1. glassy SiO2, one HCl molecule, single-cell bottleneck in a ring containing 9 silicon and 9 oxygen atoms, center-to-nearest-atom distance 2.51 Å in the pristine glass, closest approach 1.70 Å between H and O: PBE0-D3(BJ) on r²SCAN+rVV10 geometries (remark: not checked against measurements; a learned potential made the glass) bottleneck energy of the easiest permeation path through the glass, relative to the permeant in vacuum 0.13 eV, Ea for diffusion (highest transition state on the easiest route through the glass vs. the most stable site) 0.55 eV
2. amorphous SiOCN (hydrogen content 11 at.%, cell composition Si40O40N18C10H14), one NH3 molecule, at one cell's bottleneck, in a ring of 8 Si, 2 C, 1 N and 5 O atoms, centred 2.22 Å from the nearest atom of the undisturbed glass, closest contact H to N 1.91 Å: rev-vdW-DF2 on r²SCAN+rVV10 geometries (remark: not checked against measurements; the glass is a bond-switching model) bottleneck energy of the easiest permeation path through the glass, relative to the permeant in vacuum 0.53 eV, Ea for diffusion (highest transition state on the easiest route through the glass vs. the most stable site) 1.32 eV
3. amorphous Si2N2O, one Kr atom, at one cell's bottleneck, in a ring of 6 Si, 5 N and 1 O atoms, centred 1.81 Å from the nearest atom of the undisturbed glass, closest contact Kr to N 2.46 Å: r²SCAN on r²SCAN+rVV10 geometries (remark: not checked against measurements; a learned potential made the glass) bottleneck energy of the easiest permeation path through the glass, relative to the permeant in vacuum 6.32 eV, Ea for diffusion (highest transition state on the easiest route through the glass vs. the most stable site) 4.56 eV
4. amorphous organosilicate dielectric (SiCOH) with a CH2 bridge fraction of 0.25 (model composition Si32C16O48H32), one triplet O2 molecule, bottleneck site of one cell, centred 2.02 Å from the nearest atom of the original gas-free glass, encircled by 7 Si, 1 C and 6 O ring atoms, nearest contact oxygen to hydrogen at 2.19 Å: r²SCAN on r²SCAN+rVV10 geometries (remark: not checked against measurements; the glass is a bond-switching model; the search can miss sites where the gas takes an electron or reacts) bottleneck energy of the easiest permeation path through the glass, relative to the permeant in vacuum 1.00 eV, Ea for diffusion (highest transition state on the easiest route through the glass vs. the most stable site) 1.10 eV
5. 7 at.% F-doped silica glass (SiOF) modeled as Si36F8O68, one HCl molecule: PBE0-D3(BJ) on r²SCAN+rVV10 geometries (remark: not checked against measurements; the glass is a bond-switching model) energy barrier for permeation from the gas phase to the highest saddle point on the most favourable path through the glass, median across 5 simulation cells 0.68 eV, diffusion energy barrier ΔE_diff (top of the easiest pathway through the glass, with the lowest-energy site as zero), median value for 5 cells 1.06 eV
6. threefold-coordinated (sp²) amorphous BN, one H2 molecule, at the bottleneck of one cell, in a ring of 8 B and 8 N atoms, centered 2.03 Å from the nearest atom of the unperturbed glass, shortest contact H–B 2.16 Å: r²SCAN+rVV10 (remark: not checked against measurements; the glass is a bond-switching model; for the intact gas, which may also react with the glass) bottleneck energy of the easiest permeation path through the glass, relative to the permeant in vacuum 0.50 eV, Ea for diffusion (highest transition state on the easiest route through the glass vs. the most stable site) 0.63 eV, ZPE correction to the permeation barrier 0.13 eV
7. B- and P-doped silica glass with B:P:Si = 3:2:14 (simulated as Si28B6P4O75), one NO molecule, bottleneck ring of one model cell (4 Si, 1 B, 2 P, 7 O), center-to-nearest-atom distance 1.88 Å in the undisturbed glass, minimum contact distance 2.33 Å (N···O): PBE0-D3(BJ) on r²SCAN+rVV10 geometries (remark: not checked against measurements; the glass is a bond-switching model; the search can miss sites where the gas takes an electron or reacts) bottleneck energy of the easiest permeation path through the glass, relative to the permeant in vacuum 1.18 eV, Ea for diffusion (highest transition state on the easiest route through the glass vs. the most stable site) 1.48 eV
8. amorphous hydrogenated silicon carbonitride (a-SiCN:H) containing 39 at.% hydrogen (Si36N22C28H54 model), one CO2 molecule, bottleneck of one cell, d(center–nearest atom) = 2.18 Å in the unperturbed host, guest–host d_min = 2.37 Å for O···H: rev-vdW-DF2 on r²SCAN+rVV10 geometries (remark: not checked against measurements; the glass is a bond-switching model; for the intact gas, which may also react with the glass; the top is approximate, as no saddle converged) bottleneck energy of the easiest permeation path through the glass, relative to the permeant in vacuum -0.01 eV, Ea for diffusion (highest transition state on the easiest route through the glass vs. the most stable site) 0.40 eV
9. PSG with a 1:8 P:Si atomic ratio (modeled as Si32P4O74), one Cl2 molecule, bottleneck of one cell, d(center–nearest atom) = 1.71 Å in the unperturbed host, guest–host d_min = 2.73 Å for Cl···O: PBE0-D3(BJ) on r²SCAN+rVV10 geometries (remark: not checked against measurements; the glass is a bond-switching model; the gas only turns or shifts at the saddle) bottleneck energy of the easiest permeation path through the glass, relative to the permeant in vacuum 1.78 eV, Ea for diffusion (highest transition state on the easiest route through the glass vs. the most stable site) 2.34 eV
10. amorphous Si4O5N2, one NO molecule, at one cell's bottleneck, in a ring of 7 Si, 4 N and 3 O atoms, centred 1.99 Å from the nearest atom of the undisturbed glass, closest contact N to N 2.38 Å: PBE0-D3(BJ) on r²SCAN+rVV10 geometries (remark: not checked against measurements; a learned potential made the glass; the search can miss sites where the gas takes an electron or reacts) bottleneck energy of the easiest permeation path through the glass, relative to the permeant in vacuum 1.11 eV, Ea for diffusion (highest transition state on the easiest route through the glass vs. the most stable site) 1.41 eV
11. a-SiC:H with 42 at.% H (modeled as Si40C44H60), one Ne atom, bottleneck in one glass cell, ring composition 11 Si + 11 C, center-to-nearest-atom distance 1.62 Å in the unperturbed host, shortest contact r(Ne···H) = 2.01 Å: r²SCAN on r²SCAN+rVV10 geometries (remark: not checked against measurements; the glass is a bond-switching model) bottleneck energy of the easiest permeation path through the glass, relative to the permeant in vacuum 0.96 eV, Ea for diffusion (highest transition state on the easiest route through the glass vs. the most stable site) 0.97 eV
12. glassy Al2SiO5, one H2O molecule, at one supercell's bottleneck, ringed by 4 Al, 2 Si and 6 O atoms and centred 1.58 Å from the nearest atom of the empty host, with a closest H–O contact of 1.35 Å: rev-vdW-DF2 on r²SCAN+rVV10 geometries (remark: not checked against measurements; a learned potential made the glass; for the intact gas, which may also react with the glass; a lower path may be missing) bottleneck energy of the easiest permeation path through the glass, relative to the permeant in vacuum 1.58 eV, Ea for diffusion (highest transition state on the easiest route through the glass vs. the most stable site) 2.65 eV
13. porous OSG low-k dielectric (SiCOH) with Si:CH3 = 3:2 (represented by Si27C18O45H54), one He atom, bottleneck of one cell, d(center–nearest atom) = 2.55 Å in the unperturbed host, guest–host d_min = 2.63 Å for He···H: r²SCAN+rVV10 (remark: not checked against measurements; the glass is a bond-switching model) bottleneck energy of the easiest permeation path through the glass, relative to the permeant in vacuum -0.01 eV, Ea for diffusion (highest transition state on the easiest route through the glass vs. the most stable site) 0.02 eV, ZPE correction to the permeation barrier 0.01 eV
14. amorphous Al3O3N, one He atom, at one cell's bottleneck, in a ring of 4 Al, 1 N and 3 O atoms, centred 1.7 Å from the nearest atom of the undisturbed glass, closest contact He to Al 1.87 Å: r²SCAN+rVV10 (remark: not checked against measurements; a learned potential made the glass) bottleneck energy of the easiest permeation path through the glass, relative to the permeant in vacuum 1.88 eV, Ea for diffusion (highest transition state on the easiest route through the glass vs. the most stable site) 1.55 eV, ZPE correction to the permeation barrier 0.10 eV
15. Si42C10O64 model of amorphous silicon oxycarbide containing 9 at.% carbon and no hydrogen, one CO molecule, single-cell bottleneck in a ring containing 7 silicon and 7 oxygen atoms, center-to-nearest-atom distance 2.31 Å in the pristine glass, closest approach 2.52 Å between C and O: r²SCAN on r²SCAN+rVV10 geometries (remark: not checked against measurements; the glass is a bond-switching model; for the intact gas, which may also react with the glass) bottleneck energy of the easiest permeation path through the glass, relative to the permeant in vacuum 0.93 eV, Ea for diffusion (highest transition state on the easiest route through the glass vs. the most stable site) 1.07 eV
16. borosilicate glass with four B to 15 Si (modelled as Si30B8O72), one H2 molecule, at one cell's bottleneck, in a ring of 7 Si, 3 B and 10 O atoms, centred 2.49 Å from the nearest atom of the undisturbed glass, closest contact H to O 2.40 Å: PBE0-D3(BJ) on r²SCAN+rVV10 geometries (remark: not checked against measurements; the glass is a bond-switching model; one of the path's saddles is unconfirmed, so the barrier may be too low) bottleneck energy of the easiest permeation path through the glass, relative to the permeant in vacuum 0.08 eV, Ea for diffusion (highest transition state on the easiest route through the glass vs. the most stable site) 0.22 eV
17. a-C:H with 36 at.% H (modeled as C96H54), one HF molecule, at the bottleneck of one cell, ring of 24 C atoms, centered 1.69 Å from the nearest atom of the unperturbed glass, shortest H–C distance 1.76 Å: PBE0-D3(BJ) on r²SCAN+rVV10 geometries (remark: not checked against measurements; the glass is a bond-switching model) bottleneck energy of the easiest permeation path through the glass, relative to the permeant in vacuum 0.22 eV, Ea for diffusion (highest transition state on the easiest route through the glass vs. the most stable site) 0.72 eV
18. organosilicate glass (SiCOH) with one methyl group to three Si (modelled as Si30C10O55H30), one CO molecule, at one cell's bottleneck, in a ring of 12 Si and 12 O atoms, centred 1.68 Å from the nearest atom of the undisturbed glass, closest contact O to H 2.33 Å: r²SCAN+rVV10 (remark: not checked against measurements; the glass is a bond-switching model) bottleneck energy of the easiest permeation path through the glass, relative to the permeant in vacuum 0.29 eV, Ea for diffusion (highest transition state on the easiest route through the glass vs. the most stable site) 0.54 eV, ZPE correction to the permeation barrier 0.04 eV
19. a-Si:H with C_H = 10 at.% (simulation cell: H12Si108), one H2 molecule, at the bottleneck of one cell, 12-membered Si ring, centered 1.46 Å from the nearest atom of the unperturbed glass, shortest contact H–H 1.70 Å: r²SCAN on r²SCAN+rVV10 geometries (remark: not checked against measurements; a learned potential made the glass; for the intact gas, which may also react with the glass) bottleneck energy of the easiest permeation path through the glass, relative to the permeant in vacuum 1.11 eV, Ea for diffusion (highest transition state on the easiest route through the glass vs. the most stable site) 0.99 eV
20. glassy HfO2, one Ne atom, bottleneck of one cell, d(center–nearest atom) = 1.56 Å in the unperturbed host, guest–host d_min = 2.21 Å for Ne···O: rev-vdW-DF2 on r²SCAN+rVV10 geometries (remark: not checked against measurements; a learned potential made the glass; bonds of the glass change; the gas only turns or shifts at the saddle) bottleneck energy of the easiest permeation path through the glass, relative to the permeant in vacuum 2.76 eV
21. glassy Al2O3, one Ne atom, at the bottleneck of one cell, in a ring of 5 Al and 5 O atoms, centered 1.81 Å from the nearest atom of the unperturbed glass, shortest contact Ne–Al 2.17 Å: r²SCAN+rVV10 (remark: not checked against measurements; a learned potential made the glass; bonds of the glass change) bottleneck energy of the easiest permeation path through the glass, relative to the permeant in vacuum 3.15 eV, Ea for diffusion (highest transition state on the easiest route through the glass vs. the most stable site) 3.15 eV, ZPE correction to the permeation barrier 0.05 eV
22. organosilicate glass (SiCOH) with one methyl group to each Si (modelled as Si22C22O33H66), one Ar atom: r²SCAN+rVV10 (remark: not checked against measurements; the glass is a bond-switching model; in some cells the top is approximate, as no saddle converged, or the gas only turns or shifts at the saddle, or one of the path's saddles is unconfirmed, so the barrier may be too low) energy barrier for permeation from the gas phase to the highest saddle point on the most favourable path through the glass, median across 5 simulation cells 0.25 eV, ZPE-corrected Ea for permeation (energy maximum on the lowest-barrier route through the amorphous solid, relative to the free gaseous permeant, median of 5 cells) 0.26 eV, diffusion energy barrier ΔE_diff (top of the easiest pathway through the glass, with the lowest-energy site as zero), median value for 5 cells 0.43 eV, migration energy Em including zero-point energy (highest point of the easiest path across the glass, relative to the most stable site, 5-cell median) 0.43 eV
23. glassy Ga2O3, one H2 molecule, single-cell bottleneck in a ring containing 4 gallium and 4 oxygen atoms, center-to-nearest-atom distance 1.56 Å in the pristine glass, closest approach 1.94 Å between H and O: r²SCAN+rVV10 (remark: not checked against measurements; a learned potential made the glass; for the intact gas, which may also react with the glass) bottleneck energy of the easiest permeation path through the glass, relative to the permeant in vacuum 1.84 eV, Ea for diffusion (highest transition state on the easiest route through the glass vs. the most stable site) 1.80 eV, ZPE correction to the permeation barrier 0.18 eV
24. glassy Nb2O5, one Ne atom: r²SCAN+rVV10 (remark: not checked against measurements; a learned potential made the glass; in some cells the top is approximate, as no saddle converged) energy barrier for permeation from the gas phase to the highest saddle point on the most favourable path through the glass, median across 5 simulation cells 0.80 eV, ZPE-corrected Ea for permeation (energy maximum on the lowest-barrier route through the amorphous solid, relative to the free gaseous permeant, median of 5 cells) 0.83 eV, diffusion energy barrier ΔE_diff (top of the easiest pathway through the glass, with the lowest-energy site as zero), median value for 5 cells 0.96 eV, migration energy Em including zero-point energy (highest point of the easiest path across the glass, relative to the most stable site, 5-cell median) 0.98 eV
25. glassy Si3N4, one Ar atom, at the bottleneck of one cell, in a ring of 6 Si and 6 N atoms, centered 1.3 Å from the nearest atom of the unperturbed glass, shortest contact Ar–Si 2.24 Å: PBE0-D3(BJ) on r²SCAN+rVV10 geometries (remark: not checked against measurements; a learned potential made the glass; bonds of the glass change; a lower path may be missing) bottleneck energy of the easiest permeation path through the glass, relative to the permeant in vacuum 8.09 eV, Ea for diffusion (highest transition state on the easiest route through the glass vs. the most stable site) 5.87 eV